Computed values

We ran DFT-HSE06 on the C<sub>Ga</sub> defect in ordered Ga<sub>0.5</sub>Al<sub>0.5</sub>Sb (space group P-4m2) (an ordered alloy) and found that its r<sub>min</sub>(C–Sb), charge state q = +1 is 2.29 Å and its C dopant offset from the lattice site at q = +1 is 0.02 Å.